We ran hybrid DFT (HSE06) on a free-standing 2D crystal of GeBiSbTe₄ (ε_biax = +2.4% in plane) (remark: doubtful) and found that its ionization potential is 5.64 eV.
When a two-dimensional (2D) nanosheet of GaB$_3$N$_2$P$_2$ (uniaxial strain ε$_{yy}$ = +2%, y in-plane and ⊥ shortest lattice vector) is calculated with DFT (LDA) (remark: doubtful), the ionization potential is 5.36 eV.